DFT results

LiSbF4 [P213], (210) surface, ending in F (out of SbF2) over Sb, F, SbF (out of SbF2) and Li, from the bulk band edges; HSE06; electron affinity χ: 1.55 eV
trigonal ordered Cd0.5Zn0.5Te(10-12) slab [#156], terminated by half a layer of Te, with Zn beneath, from the bulk band edges; r2SCAN+rVV10; electron affinity χ: 4.62 eV
tetragonal ordered CuIn0.5Ga0.5Te2(001) slab [#82], terminated by half a layer of CuIn, with 2 Te beneath, from the bulk band edges; r2SCAN+rVV10; electron affinity χ: 3.92 eV
monoclinic CaWO4(001) slab [#13], O-terminated, with O beneath, from the bulk band edges; HSE06; electron affinity χ: 3.58 eV
orthorhombic Ga2GeO4(100) slab [#40], GeO-terminated, with O beneath, from the bulk band edges; HSE06; electron affinity χ: 2.66 eV
tetragonal ordered ZnGe0.5Si0.5As2(110) slab [#82], ZnSiAs2-terminated, with ZnGeAs2 beneath, from the bulk band edges; HSE06; electron affinity χ: 3.95 eV
monoclinic Pb2As3O6Br(001) slab [#11], Br-terminated, with As beneath, from the bulk band edges; r2SCAN; electron affinity χ: 2.70 eV
β-NaFeO2-type CdGeN2(010) slab, N-terminated, with CdGe beneath, from the bulk band edges; HSE06; electron affinity χ: 4.31 eV